Calculated properties

- Al2In2PSb3 (space group No. 8): GGA-PBEsol transverse speed of sound in a polycrystal 2.373 km/s, elastic Debye temperature 255.3 K
- ZrTiO4 (zirconium titanate) (space group No. 13), Y on the Zr site, 1-in-4 replacement: PET-OMat-S (machine-learned potential) substitution energy 1.56 eV
- Ga2Hf5Sb (space group No. 69), neutral Ga monovacancy, 32-atom simulation cell: r²SCAN density of states within about 0.4 eV of the Fermi level 0.895 states/eV per atom
- Ru2GeSi (space group Fm-3m): HSEsol density of states within about 0.2 eV of the Fermi level 0.123 states/eV per atom
- In4AuTi5 (space group No. 123): PET-MAD-S 1.6 (machine-learned potential) bulk modulus 97 GPa
- CuInS2 (copper indium sulfide) (space group No. 62), (100) surface, film 12.8 angstroms in thickness: HSE06 calculated band gap 1.81 eV [experimental value: bulk CuInS2 (chalcopyrite, I-42d): band gap 1.53 eV]
- Zr3MoC2N2 (space group Cm), (010) surface, 4.8 Å film: r2SCAN+SOC (remark: doubtful: it includes the strain energy of another functional's geometry) surface energy 2.85 J/m²
- CoPd (space group R-3m), (10-11) surface, 9.1 Å film: r²SCAN (remark: doubtful: it includes the strain energy of another functional's geometry) surface energy 1.59 J/m²
- SnNb2Hf (space group No. 11), (100) surface, film 12.7 angstroms in thickness: r2SCAN+SOC work function 3.84 eV
- delafossite CoPdO2 (space group No. 166), (11-20) surface, film 7.0 angstroms in thickness: LDA density of states within about 0.2 eV of the Fermi level 0.627 states/eV per atom, spin polarisation near the Fermi level -39.23 %, largest spin moment on one atom 1.460 μB
- SrYZn2Ga2 (space group P-3m1): r2SCAN+SOC (remark: doubtful: it includes the strain energy of another functional's geometry) formation energy -0.57 eV per atom
- In4Pd11FeMg12 (space group No. 12): SOGGA density of states within about 0.4 eV of the Fermi level 0.439 states/eV per atom, spin polarisation near the Fermi level -18.79 %, largest spin moment on one atom 2.190 μB